DFT results

Task: estimate the MACE-MPA-0+D3(BJ) (machine-learned potential) result for SnMgO2 (P4mm).
Answer: atomic volume 17 Å³ per atom

Q: What does r²SCAN give for SnHfTe2Se2 (C2) (under uniaxial strain of +1.5% in the [100] direction, other dimensions fixed)?
A: The CBM effective mass is 0.54 m₀.

Task: estimate the r2SCAN+D3(BJ) result for Sc2ZnSiO6 (I4/m).
Answer: CBM effective mass 1.35 m₀

Task: estimate the LDA result for PbSn (F222) (+1% biaxial strain in the (100) plane).
Answer: calculated Eg 0.0 eV

Q: What does PBEsol give for Al2RuCo (P4/mmm) (-1.5% [001] uniaxial strain)?
A: The strain averaged over the two transverse directions is 0.465 %.

Task: estimate the PW91 result for a sheet of GeBiSbS4 (remark: doubtful).
Answer: valence band maximum below the vacuum level 5.8 eV

Task: estimate the SevenNet-l3i5 (machine-learned potential) result for TaScBa2O6 (P4/mmm).
Answer: formation energy per atom -3.1 eV/atom

Task: estimate the r²SCAN result for Mo3W2Al (Pm).
Answer: calculated Eg 0.0 eV